Simulation summary

trigonal IrKS$_2$ [P$\bar{3}$m1] by DFT-HSE06 -> computed E$_g$ (direct) 2.551 eV, polycrystalline shear modulus in the Voigt-Reuss-Hill approximation 44.21 GPa, VRH Young's modulus 111.8 GPa, C$_{11}$ 174.8 GPa, C$_{12}$ 57.57 GPa, C$_{13}$ 37.60 GPa
tetragonal As$_2$BiCd$_4$K$_4$Sb [I4mm] by mBJ -> computed E$_g$ (direct) 0.821 eV
orthorhombic Bi$_3$NbO$_7$ [C222$_1$] by DFT-HSE06 -> computed E$_g$ (direct) 3.184 eV
orthorhombic Ge$_6$SSe$_6$Sn$_2$Te [Imm2] by optPBE-vdW -> computed E$_g$ (direct) 0.517 eV
Bi3InS6 [Cmc21] by DFT-HSE06 -> computed E$_g$ (direct) 2.299 eV
CH4N2Se [Pmc21] by HSE06+D3 -> computed E$_g$ (direct) 4.036 eV
double perovskite Sr2AlTaO6 [Fm-3m], +1.5% biaxial strain in the (110) plane by r2SCAN0 -> computed E$_g$ (direct) 6.085 eV, median of the energy distribution of optical transitions 12.22 eV
monoclinic Br$_2$NbS [C2] by HSE06+D3 -> computed E$_g$ (direct) 1.787 eV
cubic Br$_6$SbTl$_3$ [Fm$\bar{3}$m], constrained to the Cs$_3$SbBr$_6$ lattice by revTPSS -> computed E$_g$ (direct) 1.843 eV
monoclinic Al$_2$In$_3$PSb$_4$ [C2], +3% biaxial strain in (001), no Poisson relaxation by GW (G₀W₀@r2SCAN) -> computed E$_g$ (direct) 0.705 eV
Cs4Au2PBi [Amm2], on the lattice of Cs4Ag2PBi by DD-RSH-CAM -> computed E$_g$ (direct) 1.704 eV, median of the energy distribution of optical transitions 3.808 eV
triclinic C$_{18}$H$_8$B$_2$N$_4$O$_4$ [P$\bar{1}$] by HSEsol -> computed E$_g$ (direct) 1.437 eV